Computed values

An O atom (bonded to 1 In and 2 Ga; 2.79 Å from the defect) at interstitial H (charge -1; as a hydroxyl; nearest metals Zn at 2.5 Å, Ga at 2.6 Å, In at 2.7 Å, Zn at 2.8 Å and Ga at 3.0 Å) in low-density non-crystalline InGaZnO4 (mass density 5.53 g/cm³) was studied in HSE06 on r²SCAN geometries (remark: such values missed their lab check; a learned potential made the glass; the structure isn't a minimum in HSE06; metals trap two of the electrons, and in HSE06 such forms are almost never as stable as charge +1; includes a lasting rearrangement of the glass), where its ¹⁷O quadrupole coupling constant (C_Q) equals 6.90 MHz.